First-principles data

* transformation of H3PO4 + Cd(OH)(SeH)(H2O)2 into P(O)(OH)2(OCd(OH)(H2O)2) + SeH2 with H2O as the solvent, undissociated molecules at 1 mol/L in pure water, no explicit solvent: ωB97M-V/SMD//B3LYP-D4 (remark: checked against only a few measurements) ΔG_rxn at 25 °C 7.7 kJ mol⁻¹, reaction electronic energy -12.0 kJ mol⁻¹
* aqueous reaction with reactants H2O2 and Ge(OH)3(NHGeF3) and products GeF3(OOH) and Ge(OH)3(NH2), undissociated molecules at 1 mol/L in pure water, no explicit solvent: ωB97M-V/C-PCM//B3LYP-D4 (remark: checked against only a few measurements) ΔG_rxn at 25 °C 28.1 kJ mol⁻¹
* the aqueous reaction H7FO6Si5 (SMILES F[Si]12O[SiH2]O[SiH](O[SiH2]O1)O[SiH2]O2) + H3PO4 → H10FO10PSi5 (SMILES O=P(O)(O)O[Si]1(F)O[SiH2]O[SiH](O[SiH2]O)O[SiH2]O1), undissociated molecules at 1 mol/L in pure water, no explicit solvent: PBE0-D3(BJ)/SMD//B3LYP-D4 (remark: checked against only a few measurements) ΔG_rxn at 25 °C 11.5 kJ mol⁻¹
* the aqueous reaction H3PO4 + Si(OH)2(CF3)(OSiH3) → Si(OH)2(CF3)(OP(O)(OH)2) + SiH3(OH), undissociated molecules at 1 mol/L in pure water, no explicit solvent: r2SCAN-D4/SMD//B3LYP-D4 (remark: checked against only a few measurements) ΔG_rxn at 25 °C 19.7 kJ mol⁻¹